Calculated properties

Calculations on orthorhombic ordered In$_{0.6}$Ga$_{0.4}$P (Imm2, orthorhombic) with revPBE yield an effective mass of electrons of 0.07 m_0.
With PBEsol+D3, we obtain for Cd₆TeSSe₄ (#8) an effective mass of electrons of 0.05 m_0.
Calculations on a sheet of Cd3Br4Cl2 (P-1) (2 layers) with r²SCAN+D4 yield an effective mass of electrons of 0.36 m_0.
With r²SCAN, we obtain for monoclinic GaIn$_2$AsP$_2$ (Cc, monoclinic) an effective mass of electrons of 0.08 m_0.
Calculations on Rb8Se3S (Pm-3m) with GGA-PBE yield an effective mass of electrons of 0.32 m_0.
Calculations on monoclinic InBr$_3$ (C2/m, monoclinic) with PBE+D3(BJ) yield an effective mass of electrons of 0.37 m_0.
With PBEsol+D3(BJ), we obtain for monoclinic Hg$_3$Cd$_2$MgS$_6$ (Cm, monoclinic) an effective mass of electrons of 0.05 m_0.
With GGA-PBE, we obtain for rhombohedral AlInO$_3$ (R3c, rhombohedral) an effective mass of electrons of 0.27 m_0.
With PBE+rVV10L, we obtain for rhombohedral BiSnSbTe$_4$ (R3m, rhombohedral) (remark: doubtful: the gap is so narrow that the bands may be inverted) an effective mass of electrons of 0.11 m_0.
With r²SCAN+rVV10, we obtain for orthorhombic ordered W$_{0.5}$Mo$_{0.5}$Te$_2$ (Pmma, orthorhombic) (remark: doubtful) an effective mass of electrons of 0.47 m_0.
With RPBE, we obtain for Sc3GaIn2N6 (Pm) an effective mass of electrons of 0.29 m_0.
Calculations on MgZn4O5 (Cm) with PBE+D3 yield an effective mass of electrons of 0.19 m_0.
Calculations on an atomically thin sheet of monoclinic Sn$_3$S$_2$Se$_4$ (Cm, monoclinic) (1L nanosheet) with r²SCAN+rVV10 (remark: doubtful) yield an effective mass of electrons of 0.34 m_0.
Calculations on Si3SnC2 (P321) with LDA yield an effective mass of electrons of 0.41 m_0.
Calculations on orthorhombic SnSi$_2$O$_6$ (C222, orthorhombic) with GGA-PBEsol yield an effective mass of electrons of 1.43 m_0.
With GGA-PBEsol, we obtain for orthorhombic Sr$_2$BaNa$_3$P$_3$ (Amm2, orthorhombic) an effective mass of electrons of 0.37 m_0.
Calculations on orthorhombic HfGeO$_4$ (Cmmm, orthorhombic) with vdW-DF2 yield an effective mass of electrons of 0.34 m_0.
Calculations on cubic AuScGe (F-43m, cubic) with GGA-PBEsol yield an effective mass of electrons of 0.63 m_0.
With r²SCAN+D3(BJ), we obtain for an atomically thin sheet of trigonal WSSe (P-3m1, trigonal) (4 layers thick) an effective mass of electrons of 0.56 m_0.
With GGA-PBEsol, we obtain for orthorhombic ordered CdS$_{0.75}$Te$_{0.25}$ (Pmm2, orthorhombic) an effective mass of electrons of 0.08 m_0.
Calculations on cubic GaB$_3$P$_4$ (P-43m, cubic) with r²SCAN yield an effective mass of electrons of 0.25 m_0.
Calculations on monoclinic ordered In$_{0.2}$Ga$_{0.6}$Al$_{0.2}$P$_{0.2}$As$_{0.8}$ (Cm, monoclinic) with vdW-DF yield an effective mass of electrons of 0.06 m_0.
With rVV10, we obtain for an atomically thin sheet of monoclinic MoSTe (Cm, monoclinic) (3 layers thick) an effective mass of electrons of 0.75 m_0.
With GGA-PBE, we obtain for SnCaZn2Hf4O12 (Immm) an effective mass of electrons of 0.76 m_0.